formula  symmetry  system  theory  remark  result
wurtzite AlN  P63mc  Mn on Al's site, net spin 4 μB at charge 0 and 5 μB at charge -1  DD-r2SCAN  -  generalised configuration coordinate offset ΔQ between the 0 and -1 charge states 1.17 amu^½ Å; largest atomic displacement between the 0 and -1 charge states 0.20 Å
monoclinic gallium oxide  -  Au(Ga), Ga site type: 6 × O at mean 2.00 Å, spin polarization 0 μB at q = +2 and 1 μB at q = +1  DFT (r2SCAN)  -  generalised configuration coordinate offset ΔQ between the +2 and +1 charge states 2.07 amu^½ Å; largest atomic displacement between the +2 and +1 charge states 0.24 Å
silicon  -  Pt(Si)-N(Si) associate, μ_tot(q = +1) = 0 μB, μ_tot(q = 0) = 1 μB  hybrid DFT (HSE06)  one charge is never the lowest (negative U)  generalised configuration coordinate offset ΔQ between the +1 and 0 charge states 1.43 amu^½ Å; largest atomic displacement between the +1 and 0 charge states 0.09 Å
quartz-type germanium dioxide  -  V(Ge), μ_tot(q = -3) = 1 μB, μ_tot(q = -4) = 0 μB  DFT (r2SCAN)  one charge is never the lowest (negative U); an unsure charge correction  generalised configuration coordinate offset ΔQ between the -3 and -4 charge states 9.74 amu^½ Å; largest atomic displacement between the -3 and -4 charge states 0.76 Å
interstitial hydrogen near the interface between HfO2 and Ge(001)  -  0.4 Å into the Ge from interface 2, the lower (001) face of Ge against HfO2, bonded to 1 O at charge +1, bonded to 1 O at charge -1  hybrid DFT (HSE06)  one site in one model; one charge is only metastable; includes a wider rearrangement of the stack; the H stays a proton, with its electrons on the stack's own atoms; its depth differs with its charge; this method missed its lab check; includes rebonding  mass-weighted structural difference between the equilibrium geometries in charge states +1 and -1 22.4 amu^½ Å
4H-silicon carbide  -  Al(C), C(h) site, total magnetization 1 μ_B (q = 0) and 0 μ_B (q = -1), metastable structure at q = -1  hybrid DFT (HSE06)  the same atoms are lower as another defect  generalised configuration coordinate offset ΔQ between the 0 and -1 charge states 0.79 amu^½ Å; largest atomic displacement between the 0 and -1 charge states 0.07 Å
IGZO  P2/m, No. 10  V(In)-Si(Ga) associate, cation-ordered, 6-fold O-coordinated In site at a mean 2.19 Å, total moment 1 μB (charge +1) and 2 μB (charge 0), metastable at charges +1 and 0  DD-r2SCAN  the same atoms are lower as another defect; may be a broken-symmetry spin state; one charge is never the lowest (negative U)  generalised configuration coordinate offset ΔQ between the +1 and 0 charge states 3.02 amu^½ Å; largest atomic displacement between the +1 and 0 charge states 0.20 Å
m-zirconia  -  As(Zr), μ_tot(q = 0) = 1 μB, μ_tot(q = -1) = 0 μB  HISS  one charge is never the lowest (negative U)  generalised configuration coordinate offset ΔQ between the 0 and -1 charge states 2.66 amu^½ Å; largest atomic displacement between the 0 and -1 charge states 0.37 Å
zinc-blende GaP  F-43m  Re on Ga's site, net spin 0 μB at charge 0 and 1 μB at charge -1  DFT (r2SCAN)  -  generalised configuration coordinate offset ΔQ between the 0 and -1 charge states 1.96 amu^½ Å; largest atomic displacement between the 0 and -1 charge states 0.12 Å
monoclinic hafnium oxide  -  H(i)-V(O) associate, O site type: 3 × Hf at mean 2.08 Å, spin polarization 0 μB at q = +1 and 1 μB at q = 0  DFT (r2SCAN)  one charge is never the lowest (negative U)  generalised configuration coordinate offset ΔQ between the +1 and 0 charge states 2.21 amu^½ Å; largest atomic displacement between the +1 and 0 charge states 0.13 Å
anatase TiO2  I41/amd  N on O's site, net spin 1 μB at charge 0 and 0 μB at charge -1  DD-r2SCAN  one charge is never the lowest (negative U)  generalised configuration coordinate offset ΔQ between the 0 and -1 charge states 1.67 amu^½ Å; largest atomic displacement between the 0 and -1 charge states 0.12 Å
ordered Hf0.5Zr0.5O2  Pc, No. 7  H(i)-Sc(Hf) associate, spin magnetic moments of 1 and 0 μB in charge states +1 and 0, respectively, metastable in charge state +1  HISS  -  generalised configuration coordinate offset ΔQ between the +1 and 0 charge states 2.82 amu^½ Å; largest atomic displacement between the +1 and 0 charge states 0.19 Å
oxygen vacancy near the SiO2/Si(111) interface  -  z = 2.4 Å into a-SiO2 (z = 0 at interface 1), bonding neighbors: 2 Si  hybrid DFT (HSE06)  one site in one model; one charge is only metastable; its rebonding leaves an atom further out short of a bond; this method missed its lab check; includes rebonding  mass-weighted structural difference between the equilibrium geometries in charge states +2 and 0 19.4 amu^½ Å
alpha-quartz SiO2  P3221  Mg on Si's site next to P on Si's site, net spin 0 μB at charge +1 and 1 μB at charge 0, in a metastable form at charge 0  DFT (r2SCAN)  it has rearranged away from the named sites; the spin is unsure; one charge would lose its carrier to a band  generalised configuration coordinate offset ΔQ between the +1 and 0 charge states 12.10 amu^½ Å; largest atomic displacement between the +1 and 0 charge states 1.20 Å